Simulation summary

We ran r²SCAN+U on La23GdCu7MnO48 in Cm, no. 8 (remark: the magnetic order is undecided) and found that its maximum local moment m_max is 6.89 Bohr magnetons, its magnetization is 0.11 T and its lowest energy among non-FM spin configurations, referenced to FM is 0.0 meV per magnetic atom.